crystal; system; functional; remark; result
H-passivated Si(100)-2×1 surface made up of H–Si–Si–H dimers; "band of the symmetric C-H stretch of CH2 bonded to C and Si (mixed with the symmetric C-H stretch of CH2 bonded to two C; one mode per cell) at the reacting site after the step Si-H* + Si(nPr)Cl3 → Si-Si(nPr)Cl2* + HCl, 1.2 nm² cell"; r2SCAN+rVV10; the product may have lower forms; "d_avg of the bonds involved in the stretching mode 1.099 Å; axial component of the bond's Cartesian interatomic force constant 28.9 eV/Å²; contribution of the assigned motion to the band 57 %"
α-cristobalite SiO2(101) with 4.9 NH2 per nm²; "band of the antisymmetric C-H stretch of CH3 bonded to N (the higher in wavenumber of 2 such; 2 modes per cell) at the reacting site after the step N-H* + Hf(NEtMe)4 → N-Hf(NEtMe)3* + HNEtMe, 1.6 nm² cell"; PBEsol; "one of several forms of this termination; the product may have lower forms"; d_avg of the bonds involved in the stretching mode 1.105 Å